DFT results

formula  system  method  remark  average ICOHP of the H-Si bonds for added H coordinated to 1 Si [eV]  ICOBI bond index of the H–Si bonds, averaged over added H with Si coordination number 1
initially bare Si0.5Ge0.5(100), with buckled dimers (p(2×2)), after adsorbing 13.1 H per nm²  1.23 nm² cell  r²SCAN+rVV10  a rebuilt layer, which a real surface needn't reach; from a provisional projection; one random arrangement of the alloy  -6.09  0.94